Computed values

1. V_O at the 180° domain wall parallel to (010) in the polar orthorhombic Pca2₁ phase of HfO2, with the tetragonal pattern kept and the polar layers in register, at -2% biaxial strain across the polar axis, charge +2, defect at (0.25, 0.75, 0.25) of the non-polar parent's cell, 3-fold O site, one defect per 52 Å² of wall, wall moving with oxygen staying in its cation tetrahedron: r2SCAN+rVV10 (remark: not checked against measurements) DW migration barrier, defect-free, same wall area 0.163 eV
2. hydroxylated wurtzite ZnO(10-10) with 3.0 singly coordinated (terminal) OH, 3.0 bridging OH and 3.0 H2O per nm², reaction O-H* + InMe3 → O-InMe2* + CH4 (first ligand exchange), 1.34 nm² cell: r2SCAN+rVV10 (remark: other bonds change too) zero-point correction to Ea from the adsorbed state -0.10 eV, ZPE contribution to the adsorption energy of the precursor state before reaction 0.04 eV
3. Pca2₁ ZrO2 with 6.25% Y on cation sites and 3.12% H on anion sites, stress-free, one quasi-random Zr30Y2O62H2 cell, lowest unconstrained path found for polarization reversal in 32 formula units: HSE06 on r2SCAN+rVV10 geometries (remark: not checked against measurements; its saddle is one of uniform reversal) transition-state energy for polarization switching, relative to the initial polar state 36.8 meV per formula unit
4. Si(110), with one H on each top Si atom, etch step (*Si)(*SiH)2SiH + Br2(g) → (*Si)(*SiH)2SiBr + HBr(g) (Br2 replacing H), 1.25 nm² cell: HSE06-D3(BJ)//r2SCAN+rVV10 (remark: its k-points omit Γ, so the gap may be too wide) calculated thin-slab bandgap (before the etch step, surface states included) 2.51 eV, pre-reaction highest occupied energy level of the slab with respect to vacuum -5.54 eV, pre-reaction lowest unoccupied energy level of the slab with respect to vacuum -3.03 eV, calculated electronic gap of the thin product slab (surface states included, no gas-phase products present) 2.51 eV, vacuum-referenced energy of the slab's highest occupied state after reaction and desorption of any volatile product -5.71 eV, E_LUMO − E_vac of the slab (after the step, any gaseous product desorbed) -3.20 eV
5. initially bare TiN(100), after 11.2 exchanges per nm² of N for 2 O, one impact of a neutral 25 eV Ar atom, incident along the normal, on a line that passes 1.72 Å from O 0.4 Å above the top and 1.61 Å from O 0.2 Å above the top, slab at 0 K, depths below the host's highest atom, negative above it: r2SCAN molecular dynamics (remark: one trajectory, not a mean) potential energy change at 40 fs 7.77 eV, potential energy change at 53.8 fs 11.03 eV, potential energy change at 72.6 fs 15.27 eV, potential energy change at 97.9 fs 14.29 eV, potential energy change at 134.8 fs 10.75 eV, potential energy change at 151.6 fs 8.56 eV
6. bare amorphous Al2O3 substrate, C atom (bonded to 2 H, C and Zn) of intact adsorbed ZnEt2, coverage 0.90 per nm²: r2SCAN ΔSCF on r2SCAN+rVV10 geometries (remark: its lab check passed, but had no case like this; one small patch, and a learned potential made the glass; at best metastable, as a reacted form is lower; a bond of the surface opens) BE(C 1s) relative to E_vac of the surface prior to adsorption (single-line experimental calibration) 288.95 eV
7. Al0.75Sc0.25N in the sodium chloride structure with Ca occupying 2.08% of the cation positions and O occupying 2.08% of the anion positions, stress-free, one quasi-random Al35Sc12CaN47O cell: DFT (LDA) (remark: not checked against measurements) a lattice parameter 4.154 angstrom
8. oxidative attack of H2O2 on the Si–Si bond of SiF3–SiH2SiH3 (a cluster representing silicon) in water, 3 further explicit waters, etchant at 1 mol/L, multistep oxidation: ωB97M-V/C-PCM//B3LYP-D4 (remark: this method missed its lab check; the change with temperature is unreliable) per-bond log10 TST rate (rate in s⁻¹) for 1 M etchant at T = 80 °C 1.1
9. HF oxidative addition at Rh(Me-amd)(CO)2 forming RhH(Me-amd)F(CO)2 in the gas phase, Me-amd: N,N'-dimethylacetamidinate: PBE0-D3(BJ)//ωB97X-D3(BJ) (remark: the same calculation in ωB97M-V missed its lab check on activation energies) singlet TS enthalpy relative to isolated reactants (T = 298 K) 161.2 kJ/mol
10. Ta2C (P-3m1, no. 164), niobium diffusion via vacancies, on Ta's site, paired with a vacancy of Ta: DFT-r2SCAN (remark: this method missed its lab check) diffusion activation energy at constant vacancy concentration 3.12 eV
11. a-As2Se3, one H2O molecule, at one cell's bottleneck, centred 2.43 Å from the nearest atom of the undisturbed glass, closest contact H to Se 2.66 Å, at the transition state: r2SCAN+rVV10 (remark: a learned potential made the glass; a lower path may be missing) net charge of the molecule from Bader analysis -0.03 e, maximum bond length in the molecule 0.975 angstrom, largest single-atom displacement of the glass network 0.69 angstrom, strain energy of the glass network 0.33 eV
12. the gas-phase dissociative ionization e⁻ + CoBr(CO)3 → CoBr(CO)2⁺ + CO + 2 e⁻: CCSD(T)//ωB97X-D3(BJ) (remark: not checked against measurements; some of this molecule's thresholds have a large triples correction; a ground state's spin is unsure) Eth (thermochemical, 0 K) 9.71 eV
13. an extra Ti atom in amorphous HfSiO4, charge +3, Fermi level at mid-gap, mean over cells' lowest sites: r2SCAN+rVV10 on r2SCAN geometries (remark: not checked against measurements; a learned potential made the glass) formation energy in the Ti-rich limit (bulk Ti reference) -2.02 eV, E_sol (ref. free Ti atom) -6.90 eV
14. gaseous Ta(NtBu)(NH2)3, name: triamido(tert-butylimido)tantalum: binary-encounter-Bethe (BEB) theory on G0W0 levels//ωB97X-D3(BJ) (remark: not checked against measurements) total electron impact ionisation cross-section at 70 eV 28.8 Å², total electron impact ionisation cross-section at 100 eV 27.9 Å², total electron impact ionisation cross-section at 200 eV 22.1 Å², total electron impact ionisation cross-section at 500 eV 12.9 Å², total electron impact ionisation cross-section at 1000 eV 7.82 Å²
15. AlHCl2(a) → AlCl2(a) + H(a) on the Al-terminated (10-11) face of Ni2Al3: harmonic transition-state theory on rev-vdW-DF2 (remark: this method missed its lab check on barriers) decadic logarithm of the forward rate coefficient in s⁻¹ at 200 °C 7.9, decadic logarithm of the forward rate coefficient in s⁻¹ at 300 °C 8.8, decadic logarithm of the forward rate coefficient in s⁻¹ at 400 °C 9.5, base-10 logarithm of the per-site reverse rate constant in s⁻¹ at 300 °C and unit coverages 10.2, base-10 logarithm of the reactive sticking coefficient at 300 °C 0.0
16. a bilayer of WSiGeN4 (N-Si-N-W-N-Ge-N from the bottom) on MoSi2N4 in AbBcBbA BcCaCcB stacking, sites lettered from the bottom, anions in capitals, strained to a common lattice: rev-vdW-DF2 (remark: not checked against measurements) valence band maximum with respect to the top-surface vacuum level -5.822 eV, vacuum-aligned CBM (top-side vacuum reference) -4.342 eV
17. gas-phase ion-pair formation e⁻ + InCl(NMe2)2 → InCl(NMe2)⁻ + NMe2⁺ (rearranged) + e⁻: PBE0-D3(BJ)//ωB97X-D3(BJ) (remark: not checked against measurements) Eth (thermochemical, 0 K) 5.48 eV
18. formation of SiH3SiHSiH3* and H* from Si3H8* on the Co/Si-terminated CoSi(100) slab with PF3 preadsorbed at a surface density of 4.3 nm⁻², 1.17 nm² cell: harmonic transition-state theory on r2SCAN+rVV10//rev-vdW-DF2 (remark: the same calculation in rev-vdW-DF2 missed its lab check on clean surfaces' barriers; the slab's lower magnetic state isn't used; further bonds break past the saddle) decadic logarithm of the forward rate coefficient in s⁻¹ at 200 °C -1.0, decadic logarithm of the forward rate coefficient in s⁻¹ at 300 °C 1.2, decadic logarithm of the forward rate coefficient in s⁻¹ at 400 °C 2.8, common logarithm of the reaction probability per surface collision from the gas phase at 300 °C, layer blocking not included -4.9
19. the aqueous cleavage of the Si-Ge bond of Si(OH)F2-GeH3 (a cluster model of SiGe) by HF2⁻, 3 further explicit waters, etchant at 1 mol/L, associative path: ωB97M-V/SMD//B3LYP-D4 (remark: this method missed its lab check; in ωB97M-V/SMD it lies below a neighboring minimum, so is no barrier from that side) TS4 Gibbs energy ΔG referenced to the separate reactants at 25 °C (transfer of hydrogen) 4.6 kJ/mol, G_rel (TS5, H transfer, 25 °C, zero at separated reactants) -1.3 kJ/mol
20. amorphous SiO2 with 4.1 OH per nm², band of the Mo-O stretch of O bonded to Mo (one mode per cell) at the reacting site after the step O-H* + O-MoOCl3* → (O)2MoOCl2* + HCl (earlier: MoOCl4 binds at O-H and loses Cl as HCl), 1.5 nm² cell: DFT-PBEsol (remark: such values missed their lab check in r2SCAN+rVV10; one small patch, and a learned potential made the glass; another conformer than in r2SCAN+rVV10; the product may have lower forms) wave number (harmonic) 1042 1/cm
21. amorphous In-Ga-Zn oxide (In:Ga:Zn = 1:2:1), O atom (bonded to 2 Ga and 1 Zn; 3.14 Å from the defect) at interstitial H (charge -1; as a hydroxyl; nearest metals Ga at 2.5 Å, In at 2.7 Å, In at 3.0 Å, Ga at 3.1 Å and Zn at 3.1 Å): HSE06 on r2SCAN geometries (remark: such values missed their lab check; a learned potential made the glass; it may ionize in a larger cell; metals trap two of the electrons, and in HSE06 such forms are almost never as stable as charge +1) ¹⁷O NMR quadrupolar coupling parameter C_Q 5.27 MHz
22. wurtzite GaN (P63mc), Cd on Ga's site next to S on N's site, charge +1, spin 1/2, about C1 symmetry, nucleus: Ga with 4 N at 1.94 Å, 1.94 Å from the atom with the most spin: PBEsol on HSE06 geometries nuclear quadrupole coupling constant (NQCC) of gallium-69 6.39 MHz, integrated spin magnetization in the atom's Voronoi volume 0.000 electrons
23. clean C54-TiSi2(001) slab, C atom (in C6MoO5; bonded to Mo, and to 2 Si and 2 Ti of the surface) of reacted Mo(CO)6 (split into C6MoO5 (on Si and Ti) and O (on Si and Ti)), coverage 0.64 per nm²: r2SCAN+rVV10 (remark: the thin slab distorts; the surface is metastable, as it has a lower form; other products may be lower) bond distance R(C–Mo) 2.28 angstrom, shortest adsorbate–surface C–Si distance 1.82 angstrom, longest adsorbate–surface C–Si bond 1.83 angstrom, shortest adsorbate–surface C–Ti distance 2.23 angstrom, longest adsorbate–surface C–Ti bond 2.51 angstrom, vertical distance above the highest heavy atom of the adsorbate-free surface 0.8 angstrom
24. unsupported 6-cation-layer (001) slab cleaved from ferroelectric o-ZrO2 (Pca21), polar axis c, 1×2 cell, with 2 × (OH⁻ added on the positive face and H⁺ added on the negative face), doped with 1 Nb for Zr and 1 N for O per 53 Å² cell, dopants in the middle layers: one-shot HSE06 on r2SCAN+rVV10 orbitals and geometries (remark: not checked against measurements) E_sol(Nb), monoclinic NbON consumed, monoclinic ZrO2 released 0.526 eV per Nb